Calculated properties

We ran DFT-r2SCAN on lithium borocarbide (P63/mmc) and found that its volume is 7.6 Å^3/atom.